Simulation summary

When monoclinic Ti2ThO6 (space group C2/c) is calculated with r²SCAN, the number of 6d electrons per thorium atom in filled states is 1.3, the occupied Th 6d band center relative to the valence band maximum is -2.96 eV, the number of 5f electrons per thorium atom in filled states is 0.6, the occupied Th 5f band center relative to the valence band maximum is -1.81 eV, the number of 3d electrons per titanium atom in filled states is 1.9 and the occupied Ti 3d band center relative to the valence band maximum is -2.88 eV.
When tetragonal AuCu2SbS4 (space group I-42m) is calculated with r²SCAN, the mean atomic volume is 20.6 Å³/atom.